DFT results

r2SCAN gives Zr2NbCN2 (space group Imm2) a density of states N(E) averaged over approximately EF ± 0.2 eV of 0.315 states/eV per atom.
PBEsol predicts that a (11-20) slab of CdPb (space group R-3m, No. 166) (10.1 Å film) has a density of states N(E) averaged over approximately EF ± 0.2 eV of 0.529 states/eV per atom.
PBE gives LaCu2Ge2 (space group I4/mmm, No. 139) a density of states N(E) averaged over approximately EF ± 0.2 eV of 0.268 states/eV per atom.
PBEsol gives BaRhAgAs2 (space group I-4m2, No. 119) a density of states N(E) averaged over approximately EF ± 0.2 eV of 0.769 states/eV per atom.
optB88-vdW predicts that TiNiGeV (space group Pmn21, No. 31) has a density of states N(E) averaged over approximately EF ± 0.2 eV of 1.086 states/eV per atom.
WC predicts that φ-AgIn2 has a density of states N(E) averaged over approximately EF ± 0.2 eV of 0.413 states/eV per atom.
PBEsol gives a (001) slab of TaAg (space group P4/nmm, No. 129) (12.1 Å film) a density of states N(E) averaged over approximately EF ± 0.2 eV of 1.250 states/eV per atom.
PBE gives a (11-20) slab of CoPd (space group P-6m2, No. 187) (7.9 Å film) a density of states N(E) averaged over approximately EF ± 0.2 eV of 1.192 states/eV per atom, a DOS spin polarization near EF of -75.66 % and a largest on-site spin moment of 2.057 μB.
PBEsol gives V2NbTa2C5 (space group Immm) a density of states N(E) averaged over approximately EF ± 0.2 eV of 0.442 states/eV per atom.
PBE gives CoNiGeSi (space group Pmc21, No. 26) a density of states N(E) averaged over approximately EF ± 0.2 eV of 0.348 states/eV per atom.
r2SCAN predicts that a (100) slab of SrCu2Sb2 (space group P4/nmm, No. 129) (6.8 Å film) (remark: doubtful) has a density of states N(E) averaged over approximately EF ± 0.2 eV of 0.359 states/eV per atom.
PBE predicts that L12 ZrIr3 (space group Pm-3m) has a density of states N(E) averaged over approximately EF ± 0.2 eV of 0.710 states/eV per atom and an average vF of 4.996 10⁵ m/s.
PBE predicts that MnMoN2 (space group P63/mmc, No. 194) has a density of states N(E) averaged over approximately EF ± 0.2 eV of 0.398 states/eV per atom and a largest on-site spin moment of 2.278 μB.
r2SCAN+rVV10 gives PbSnSe3 (space group P3m1, No. 156) a density of states N(E) averaged over approximately EF ± 0.2 eV of 0.218 states/eV per atom.
LDA gives a (001) slab of α-aluminum (6.0 Å film) a density of states N(E) averaged over approximately EF ± 0.2 eV of 0.375 states/eV per atom.
r2SCAN+D3(BJ) gives a (100) slab of Ag3Sn (space group Pmmn, No. 59) (4.7 Å film) a density of states N(E) averaged over approximately EF ± 0.2 eV of 0.460 states/eV per atom.
PBEsol gives CaF2-type cobalt disilicide a density of states N(E) averaged over approximately EF ± 0.2 eV of 0.342 states/eV per atom and an average vF of 7.488 10⁵ m/s.
PBE predicts that a (001)-oriented slab of aluminum arsenide (about 8 Å thick, with In for the outermost Al) has a density of states N(E) averaged over approximately EF ± 0.2 eV of 0.407 states/eV per atom.
PBE+D3(BJ) gives InGaBi2 (space group P-4m2, No. 115) (remark: doubtful) a density of states N(E) averaged over approximately EF ± 0.2 eV of 0.249 states/eV per atom.
PBE gives a (110) slab of PtInAl (space group F-43m, No. 216) (4.4 Å film) (remark: doubtful) a density of states N(E) averaged over approximately EF ± 0.2 eV of 0.627 states/eV per atom.
PBE+D3(BJ) predicts that Ni2PClBr2 (space group Pmm2, No. 25) has a density of states N(E) averaged over approximately EF ± 0.2 eV of 0.366 states/eV per atom, a DOS spin polarization near EF of 0.47 % and a largest on-site spin moment of 0.782 μB.
PBE predicts that a (100) slab of orthorhombic iridium monosilicide (11.1 Å film) has a density of states N(E) averaged over approximately EF ± 0.2 eV of 0.631 states/eV per atom.
AM05 predicts that a (001) slab of TiAu2 (space group I4/mmm, No. 139) (8.5 Å film) has a density of states N(E) averaged over approximately EF ± 0.2 eV of 1.187 states/eV per atom, a DOS spin polarization near EF of 8.87 % and a largest on-site spin moment of 0.120 μB.
PBEsol predicts that a (001)-oriented slab of HfZrSi2 (about 12 Å thick (on the ordered crystal's own axes), with Nb for the outermost Zr) has a density of states N(E) averaged over approximately EF ± 0.2 eV of 0.505 states/eV per atom.
PBE predicts that the (11-20) surface of NiAl2 (space group P-3m1) (5.6 Å film) has a density of states N(E) averaged over approximately EF ± 0.2 eV of 0.612 states/eV per atom.
LDA predicts that the (010) surface of MoGeSi (space group Fdd2) (6.6 Å film) has a density of states N(E) averaged over approximately EF ± 0.2 eV of 0.676 states/eV per atom.
vdW-DF-cx gives rock-salt lutetium bismuthide (space group Fm-3m, No. 225) a density of states N(E) averaged over approximately EF ± 0.2 eV of 0.149 states/eV per atom.
r2SCAN+rVV10 gives a nanosheet of Fe2SSe (space group P21/m, No. 11) (1 layer) (remark: doubtful) a density of states N(E) averaged over approximately EF ± 0.2 eV of 0.569 states/eV per atom.
r2SCAN gives a (110) slab of Heusler TiCo2Mn (space group Fm-3m, No. 225) (8.3 Å film) (remark: doubtful) a density of states N(E) averaged over approximately EF ± 0.2 eV of 0.615 states/eV per atom, a DOS spin polarization near EF of -20.83 % and a largest on-site spin moment of 3.761 μB.
PBE+D3 predicts that the (11-20) surface of CuBi (space group P63/mmc) (8.7 Å film) has a density of states N(E) averaged over approximately EF ± 0.2 eV of 0.365 states/eV per atom.
PBE gives a (001) slab of dicobalt carbide (space group Pnnm, No. 58) (7.1 Å film) a density of states N(E) averaged over approximately EF ± 0.2 eV of 1.435 states/eV per atom.
PBE gives the (110) surface of Ni2AuSn (space group Fm-3m) (6.5 Å film) a density of states N(E) averaged over approximately EF ± 0.2 eV of 0.635 states/eV per atom.